r2SCAN gives Ti4Fe3Co (Im-3m) (remark: doubtful) a D(E) averaged from about 0.4 eV below to about 0.4 eV above EF of 0.508 states/eV per atom, a spin polarization P close to the Fermi level of 33.53 % and a maximum site-projected spin moment of 1.223 Bohr magnetons.
r2SCAN+SOC gives the point defect Pt_Ni (next to 3 In and 6 Th) in ThNiIn (P-62m) (16.7% Pt-doped) a D(E) averaged from about 0.4 eV below to about 0.4 eV above EF of 0.546 states/eV per atom.
GFN1-xTB (tight binding) gives Si3CGe2 (I-4m2) a D(E) averaged from about 0.4 eV below to about 0.4 eV above EF of 0.077 states/eV per atom.
r2SCAN+D3(BJ) predicts that Bi substituting for Te in WHfSe2Te2 (P-6m2) (1 in 8) (remark: doubtful: the cell's symmetry or starting geometry may have kept it from a lower structure) has a D(E) averaged from about 0.4 eV below to about 0.4 eV above EF of 0.438 states/eV per atom.
LDA predicts that Ag6InSn (P4/mmm) (with +3% equibiaxial strain applied parallel to (001)) (remark: doubtful) has a D(E) averaged from about 0.4 eV below to about 0.4 eV above EF of 0.264 states/eV per atom.
PBE gives a neutral Nb vacancy (next to 4 C and 2 N) in Nb2CN (Pmm2) (32-atom cell) a D(E) averaged from about 0.4 eV below to about 0.4 eV above EF of 0.465 states/eV per atom.
r2SCAN predicts that the point defect Zn_Pt in PtPdSi2 (Pmc21) (12.5% Zn-doped) has a D(E) averaged from about 0.4 eV below to about 0.4 eV above EF of 0.266 states/eV per atom.
revTPSS gives TiVMn2B2 (Fmm2) a D(E) averaged from about 0.4 eV below to about 0.4 eV above EF of 0.804 states/eV per atom, a spin polarization P close to the Fermi level of 5.88 % and a maximum site-projected spin moment of 0.619 Bohr magnetons.
PBEsol predicts that MnNiP (P-62m) has a D(E) averaged from about 0.4 eV below to about 0.4 eV above EF of 0.646 states/eV per atom, a spin polarization P close to the Fermi level of -47.37 % and a maximum site-projected spin moment of 2.150 Bohr magnetons.
r2SCAN predicts that a neutral In vacancy in AuCu3-type YIn3 (Pm-3m) (32-atom cell) has a D(E) averaged from about 0.4 eV below to about 0.4 eV above EF of 0.388 states/eV per atom.
r2SCAN predicts that Hf3NbN4 (Pm-3m) has a D(E) averaged from about 0.4 eV below to about 0.4 eV above EF of 0.392 states/eV per atom.
r2SCAN predicts that Hf5Nb3C8 (P4/mmm) has a D(E) averaged from about 0.4 eV below to about 0.4 eV above EF of 0.221 states/eV per atom.